DFT (r2SCAN) run on Al2S3 (Imm2, #44), temperature: 300 finished: lattice thermal conductivity in its best direction at 300 K by the Boltzmann equation in r2SCAN = 28.66 W/(m K), mean lattice thermal conductivity with one isotope of each element at 300 K by the Boltzmann equation in r2SCAN = 18.63 W/(m K), share of the heat-carrying phonons' scattering that is by four-phonon collisions at 300 K by the Boltzmann equation in r2SCAN = 12.6 %, free path beyond which half of the heat is carried at 300 K by the Boltzmann equation in r2SCAN = 58.2 nm, lattice thermal conductivity along a at 300 K by the Boltzmann equation in r2SCAN = 28.66 W/(m K), lattice thermal conductivity along b at 300 K by the Boltzmann equation in r2SCAN = 14.54 W/(m K)
DFT (r2SCAN) run on FeCo3B4 (Pmn21, #31) finished: bulk modulus = 294 GPa
r²SCANh run on Mn2ZnAl6Sb6Te3 (R3, #146) finished: magnetic moment = 0.0 μB per atom
TASK run on Mg2ZnS3 (Cmc21) finished: calculated excess of the least direct gap over the band gap in TASK = 0.00 eV
Boltzmann transport at a constant relaxation time (r²SCAN's bands fitted to HSE06's, with spin-orbit coupling) run on Hf4Te3Se5 (Pm) finished: peak power factor with electrons at 300 K for 10 fs = 22.7 μW/(cm K²), peak power factor with electrons at 300 K for 10 fs along the best axis = 43.1 μW/(cm K²), peak power factor with holes at 300 K for 10 fs = 6.8 μW/(cm K²), peak power factor with holes at 300 K for 10 fs along the best axis = 13.5 μW/(cm K²), conductivity mass with 10²⁰ electrons per cm³ at 300 K = 0.61 mₑ, Seebeck coefficient with 10²⁰ electrons per cm³ at 300 K from the bands alone = -155 μV/K
DFT (r2SCAN) run on Li2MgMn3GeAs2 (Cmme, #67) finished: formation energy = -0.6 eV per atom
DFT (r2SCAN) run on NaNbO2 (P-6m2, #187) finished: shear modulus = 103 GPa, Young's modulus = 254 GPa
DFT (r2SCAN) run on Ge5P6 (C2/m, #12), (101) surface (remark: may be polar) finished: surface energy = 0.4 J/m²
DFT (r2SCAN) run on K2HgSiO4 (I-4, #82) finished: calculated least direct gap = 2.77 eV
DFT (r2SCAN) run on LiHf6N8 (Fm-3m, #225) finished: magnetic moment = 0.0 μB per atom
DFT (r2SCAN) run on FeCoNi2 (P4/mmm, #123) finished: density = 8.87 g/cm³, energy above competing phases = 23 meV/atom, cohesive energy = 4.78 eV/atom, states at Fermi level = 0.59 per eV per atom
hybrid DFT (HSE06) run on Cs2PtI6 (Fm-3m), carriers: holes finished: least vertical distance from the holes' band to the next, near its edge, in HSE06 = 0.00 eV